PtIr₂La₆N (space group P2₁/c) / DFT-r2SCAN / zz component of the Ir electric-field-gradient tensor in its principal axis system: 24.7 ×10²¹ V/m² / EFG asymmetry parameter η at the Ir site: 0.31 / Ir quadrupolar coupling constant CQ (absolute value): 487 MHz / highest nuclear quadrupole resonance frequency of iridium: 248 MHz
AuCuPdTi (space group I4̄m2) / DFT-r2SCAN / zz component of the Au electric-field-gradient tensor in its principal axis system: -12.4 ×10²¹ V/m² / EFG asymmetry parameter η at the Au site: 0.00 / Au quadrupolar coupling constant CQ (absolute value): 164 MHz / highest nuclear quadrupole resonance frequency of gold: 82.1 MHz
Hg₂TeSe (space group P4̄m2) / r2SCAN+rVV10 / zz component of the Hg electric-field-gradient tensor in its principal axis system: 0.81 ×10²¹ V/m² / EFG asymmetry parameter η at the Hg site: 0.83 / Hg quadrupolar coupling constant CQ (absolute value): 7.62 MHz / highest nuclear quadrupole resonance frequency of mercury: 4.22 MHz
BaAu2Zn6 (space group P4/mmm) / DFT-r2SCAN / zz component of the Au electric-field-gradient tensor in its principal axis system: -10.6 ×10²¹ V/m² / EFG asymmetry parameter η at the Au site: 0.00
AuCs₆H₅ (space group C2/m) / r2SCAN+rVV10 / zz component of the Au electric-field-gradient tensor in its principal axis system: -0.66 ×10²¹ V/m² / EFG asymmetry parameter η at the Au site: 0.66 / Au quadrupolar coupling constant CQ (absolute value): 8.70 MHz / highest nuclear quadrupole resonance frequency of gold: 4.65 MHz
Pt2Au (space group I4/mmm) / DFT-r2SCAN / zz component of the Pt electric-field-gradient tensor in its principal axis system: -2.10 ×10²¹ V/m² / EFG asymmetry parameter η at the Pt site: 0.00 / zz component of the Au electric-field-gradient tensor in its principal axis system: -1.73 ×10²¹ V/m² / EFG asymmetry parameter η at the Au site: 0.00 / Au quadrupolar coupling constant CQ (absolute value): 22.9 MHz / highest nuclear quadrupole resonance frequency of gold: 11.4 MHz
CuPtNiHf (space group I4̄m2) / DFT-r2SCAN / zz component of the Hf electric-field-gradient tensor in its principal axis system: -6.39 ×10²¹ V/m² / Hf quadrupolar coupling constant CQ (absolute value): 521 MHz / highest nuclear quadrupole resonance frequency of hafnium: 112 MHz
Pt₄HfYSi₂ (space group Amm2) / DFT-r2SCAN / zz component of the Hf electric-field-gradient tensor in its principal axis system: -5.29 ×10²¹ V/m² / Hf quadrupolar coupling constant CQ (absolute value): 431 MHz / highest nuclear quadrupole resonance frequency of hafnium: 89.7 MHz
GaIr₂BaP (space group I4mm) / DFT-r2SCAN / zz component of the Ir electric-field-gradient tensor in its principal axis system: 14.4 ×10²¹ V/m² / EFG asymmetry parameter η at the Ir site: 0.51
ZnCuSr₆ (space group Amm2) / DFT-r2SCAN / zz component of the Cu electric-field-gradient tensor in its principal axis system: -3.15 ×10²¹ V/m² / EFG asymmetry parameter η at the Cu site: 0.88 / Cu quadrupolar coupling constant CQ (absolute value): 16.8 MHz / highest nuclear quadrupole resonance frequency of copper: 9.40 MHz / zz component of the Zn electric-field-gradient tensor in its principal axis system: -4.66 ×10²¹ V/m² / EFG asymmetry parameter η at the Zn site: 0.62
Bi₂PtSr₆ (space group P6̄2m) / r2SCAN+rVV10 / zz component of the Pt electric-field-gradient tensor in its principal axis system: 15.1 ×10²¹ V/m² / EFG asymmetry parameter η at the Pt site: 0.00 / zz component of the Bi electric-field-gradient tensor in its principal axis system: -1.98 ×10²¹ V/m² / Bi quadrupolar coupling constant CQ (absolute value): 20.3 MHz / highest nuclear quadrupole resonance frequency of bismuth: 3.38 MHz
SnPtTe₄ (space group P2/m) / r2SCAN+rVV10 / zz component of the Pt electric-field-gradient tensor in its principal axis system: 4.76 ×10²¹ V/m² / EFG asymmetry parameter η at the Pt site: 0.52 / zz component of the Sn electric-field-gradient tensor in its principal axis system: -5.84 ×10²¹ V/m² / EFG asymmetry parameter η at the Sn site: 0.65
Y2RuAu (space group P4/mmm) / DFT-r2SCAN / zz component of the Au electric-field-gradient tensor in its principal axis system: 6.46 ×10²¹ V/m² / EFG asymmetry parameter η at the Au site: 0.00 / Au quadrupolar coupling constant CQ (absolute value): 85.5 MHz / highest nuclear quadrupole resonance frequency of gold: 42.7 MHz
PtNi₂Sc₄ (space group R3̄m) / DFT-r2SCAN / zz component of the Pt electric-field-gradient tensor in its principal axis system: -0.90 ×10²¹ V/m² / EFG asymmetry parameter η at the Pt site: 0.00
SnPtMg (space group Pnma) / DFT-r2SCAN / zz component of the Pt electric-field-gradient tensor in its principal axis system: 14.8 ×10²¹ V/m² / EFG asymmetry parameter η at the Pt site: 0.91
W2Ir2PtB5 (space group Imm2) / DFT-r2SCAN / zz component of the Pt electric-field-gradient tensor in its principal axis system: -16.2 ×10²¹ V/m² / EFG asymmetry parameter η at the Pt site: 0.65